gaseous Ag(hfac)(OH2), hfac: hexafluoroacetylacetonato
functional: PBE0-D3(BJ)
electric dipole moment: 5.68 D
HOMO level: -7.25 eV
calculated HOMO-LUMO separation: 5.13 eV
ZPE: 239.9 kJ mol⁻¹
molar entropy under standard conditions of pressure, 298 K: 555 J/(mol K)
ω of the strongest IR band (harmonic): 1186 cm^-1

gaseous FeF, name: iron monofluoride
functional: ωB97M-V without VV10//ωB97X-D3(BJ)
remark: a ground state's spin is unsure
μ: 2.18 D

gaseous InH2(NMe2)
functional: PBE0-D3(BJ)
electric dipole moment: 0.08 D
HOMO level: -5.96 eV
calculated HOMO-LUMO separation: 4.72 eV
ZPE: 245.0 kJ mol⁻¹
molar entropy under standard conditions of pressure, 298 K: 339 J/(mol K)
ω of the strongest IR band (harmonic): 1846 cm^-1

gaseous SbCl2(NCO), name: dichloro(isocyanato)antimony
functional: ωB97M-V without VV10//ωB97X-D3(BJ)
μ: 3.23 D

gaseous Si6O7Cl10 (SMILES Cl[Si]1(Cl)O[Si](Cl)(Cl)O[Si]2(Cl)O[Si](Cl)(Cl)O[Si](Cl)(Cl)O[Si](Cl)(O1)O2), from the crystal with space group P21/m, 2 formula units per primitive cell
functional: rev-vdW-DF2
dipole moment μ: 0.09 D
mean distance between bonded silicon and chlorine atoms: 2.027 angstrom
mean distance between bonded silicon and oxygen atoms: 1.627 angstrom

gaseous Ru(allyl)I, name: (allyl)iodoruthenium
functional: ωB97M-V without VV10//ωB97X-D3(BJ)
μ: 5.04 D

free pair of neutral manganese and gold atoms, lowest electronic state found, positive if the Au end is positive
functional: scalar-relativistic r2SCAN
μ(R = 0.7 Å): -2.13 D
μ(R = 0.8 Å): -1.98 D
μ(R = 0.9 Å): -1.98 D
μ(R = 1 Å): -2.00 D
μ(R = 1.1 Å): -1.95 D
μ(R = 1.2 Å): 1.04 D

gaseous WCl, name: tungsten monochloride
functional: ωB97M-V without VV10//ωB97X-D3(BJ)
μ: 3.25 D

gaseous GeMe3(NHtBu), name: (tert-butylamino)trimethylgermane
functional: ωB97M-V without VV10//ωB97X-D3(BJ)
μ: 0.56 D

gaseous BaH2, name: barium dihydride
functional: ωB97M-V without VV10//ωB97X-D3(BJ)
μ: 7.20 D

gaseous WH(SiHCl2)Cp2
functional: ωB97X-D3(BJ)
dipole moment μ: 6.13 D

gaseous TaCl3(NEtMe), name: trichloro(ethylmethylamido)tantalum
functional: ωB97M-V without VV10//ωB97X-D3(BJ)
μ: 4.10 D